compound; symmetry; theory; energy of mixing from LaAsO4 and ScAsO4 in the I41/amd structure [meV/atom]
tetragonal LaScAs2O8; #119; DFT (PBEsol); 73.21